DFT results

We ran GGA-PBEsol on RbAgY2F8 (P21/m) (2:2 superlattice) and found that its average bond length from Rb to its 6 closest atoms is 2.722 Å and its average bond length from Ag to its 6 closest atoms is 2.535 Å.